Compound; Space group; Method; Result
tetragonal ZnVGd2As2O2; No. 115; r2SCAN; "mean Bader charge (Gd) 2.03 e; mean Bader charge (V) 1.00 e; mean Bader charge (Zn) 0.34 e; mean Bader charge (As) -1.34 e; mean Bader charge (O) -1.37 e"
YNi3Si; P4mm; r2SCAN; "mean Bader charge (Y) 1.75 e; mean Bader charge (Ni) -0.60 e; mean Bader charge (Si) 0.05 e"
tetragonal Al3Rh2Nb; No. 123; r2SCAN; "mean Bader charge (Nb) 0.01 e; mean Bader charge (Rh) -2.29 e; mean Bader charge (Al) 1.52 e"
monoclinic TiBaGeO5; No. 15; r2SCAN; "mean Bader charge (Ba) 1.62 e; mean Bader charge (Ti) 2.38 e; mean Bader charge (Ge) 2.44 e; mean Bader charge (O) -1.29 e"
cubic ordered Ta0.5Nb0.5; No. 227; r2SCAN; "mean Bader charge (Ta) -0.18 e; mean Bader charge (Nb) 0.18 e"
monoclinic IrLa2Ge2; No. 12; r2SCAN; "mean Bader charge (La) 1.44 e; mean Bader charge (Ir) -1.46 e; mean Bader charge (Ge) -0.70 e"
TiMoAs4; Cm; r2SCAN; "mean Bader charge (Ti) 1.44 e; mean Bader charge (Mo) 0.79 e; mean Bader charge (As) -0.56 e"
monoclinic Zn8Au3La3; No. 12; r2SCAN; "mean Bader charge (La) 1.49 e; mean Bader charge (Au) -1.22 e; mean Bader charge (Zn) -0.10 e"
tetragonal GaZn2Sc3; No. 123; r2SCAN; "mean Bader charge (Sc) 1.43 e; mean Bader charge (Zn) -1.39 e; mean Bader charge (Ga) -1.50 e"
monoclinic Os2Ca2O7; No. 5; r2SCAN; "mean Bader charge (Ca) 1.62 e; mean Bader charge (Os) 2.40 e; mean Bader charge (O) -1.15 e"
monoclinic CoYBa2O5; No. 4; r2SCAN+U; "mean Bader charge (Ba) 1.55 e; mean Bader charge (Y) 2.16 e; mean Bader charge (Co) 1.52 e; mean Bader charge (O) -1.36 e"
tetragonal IrRh9Co2; No. 123; r2SCAN; "mean Bader charge (Co) 0.49 e; mean Bader charge (Rh) -0.09 e; mean Bader charge (Ir) -0.14 e"
monoclinic P4O8 (tetraphosphorus octoxide); No. 15; r2SCAN+rVV10; "mean Bader charge (P) 3.10 e; mean Bader charge (O) -1.55 e"
monoclinic Ag2PtSr8; No. 12; r2SCAN; "mean Bader charge (Sr) 0.94 e; mean Bader charge (Pt) -2.87 e; mean Bader charge (Ag) -2.34 e"
orthorhombic NpY2Ba3O9; No. 71; r2SCAN+U; "mean Bader charge (Ba) 1.59 e; mean Bader charge (Y) 2.19 e; mean Bader charge (Np) 2.80 e; mean Bader charge (O) -1.33 e"
triclinic TaBi3O7; No. 2; r2SCAN; "mean Bader charge (Bi) 1.96 e; mean Bader charge (Ta) 3.04 e; mean Bader charge (O) -1.28 e"
rhombohedral Au4Th3; No. 148; r2SCAN; "mean Bader charge (Th) 1.83 e; mean Bader charge (Au) -1.37 e"
Ag5Hg4P8Cl5; C2/m; r2SCAN; "mean Bader charge (Ag) 0.40 e; mean Bader charge (Hg) 0.41 e; mean Bader charge (P) -0.05 e; mean Bader charge (Cl) -0.65 e"
tetragonal PtCr2VN; No. 123; r2SCAN; "mean Bader charge (V) 1.36 e; mean Bader charge (Cr) 1.07 e; mean Bader charge (Pt) -1.76 e; mean Bader charge (N) -1.73 e"
NaCuTe; P4/nmm; r2SCAN; "mean Bader charge (Na) 0.84 e; mean Bader charge (Cu) 0.17 e; mean Bader charge (Te) -1.01 e"
orthorhombic NbClF8; No. 54; r2SCAN+rVV10; "mean Bader charge (Nb) 3.15 e; mean Bader charge (Cl) 1.48 e; mean Bader charge (F) -0.58 e"
K2MnV4O12; P21/c; r2SCAN+U; "mean Bader charge (K) 0.89 e; mean Bader charge (Mn) 1.68 e; mean Bader charge (V) 2.28 e; mean Bader charge (O) -1.05 e"
tetragonal V3S; No. 133; r2SCAN; "mean Bader charge (V) 0.57 e; mean Bader charge (S) -1.70 e"
rhombohedral Ru3Mn3V2; No. 160; r2SCAN; "mean Bader charge (V) 1.04 e; mean Bader charge (Mn) 0.37 e; mean Bader charge (Ru) -1.07 e"
monoclinic Pt3Ni2Co2; No. 12; r2SCAN; "mean Bader charge (Co) 0.30 e; mean Bader charge (Ni) 0.18 e; mean Bader charge (Pt) -0.32 e"
monoclinic PdAg5Te6; No. 12; r2SCAN+rVV10; "mean Bader charge (Ag) 0.18 e; mean Bader charge (Pd) -0.08 e; mean Bader charge (Te) -0.14 e"
tetragonal ZnCoGe; No. 129; r2SCAN; "mean Bader charge (Co) -0.20 e; mean Bader charge (Zn) 0.38 e; mean Bader charge (Ge) -0.19 e"
monoclinic Sc3O2S2; No. 12; r2SCAN; "mean Bader charge (Sc) 1.89 e; mean Bader charge (O) -1.40 e; mean Bader charge (S) -1.42 e"
CrPSeS3; C2/m; r2SCAN+rVV10; "mean Bader charge (Cr) 1.36 e; mean Bader charge (P) 1.33 e; mean Bader charge (Se) -0.49 e; mean Bader charge (S) -0.73 e"
HfZrSn4; Amm2; r2SCAN; "mean Bader charge (Hf) 1.29 e; mean Bader charge (Zr) 1.27 e; mean Bader charge (Sn) -0.64 e"
TlPdPuS3; Cmcm; r2SCAN; "mean Bader charge (Tl) 0.63 e; mean Bader charge (Pd) 0.16 e; mean Bader charge (Pu) 1.88 e; mean Bader charge (S) -0.89 e"
Mn2WGe; I4/mmm; r2SCAN; "mean Bader charge (Mn) 0.37 e; mean Bader charge (W) -0.05 e; mean Bader charge (Ge) -0.68 e"